Simulation summary

- gold(I) sulfide (Au2S) (#63): r2SCAN shifted to the HSE06 gap calculated onset above band gap 0.18 eV, onset of direct absorption at 10 per μm 2.20 eV, direct absorption at 589 nm 9.0 per μm, efficiency of an ideal solar cell 0.5 μm thick by direct absorption 25.6 %
- Zr2Si2SeS (#99): r2SCAN meta-GGA mean Bader charge (Zr) 1.76 e, mean Bader charge (Si) -0.61 e, mean Bader charge (Se) -1.08 e, mean Bader charge (S) -1.20 e
- VCo6Ga (#123): r2SCAN meta-GGA unscreened plasma energy of free electrons 3.72 eV, least unscreened plasma energy over polarisations 3.42 eV, lowest plasmon 13.64 eV, plasmonic quality −ε1/ε2 at 633 nm 0.16, sunlight absorbed by an opaque piece 35 %, daylight through a 10 nm film 15 %
- ZrTi2 (#63): r2SCAN meta-GGA elastic constant (C11) 117 GPa, elastic constant (C12) 84.8 GPa, elastic constant (C13) 57.3 GPa, elastic constant (C22) 145 GPa, elastic constant (C23) 65.1 GPa, elastic constant (C33) 144 GPa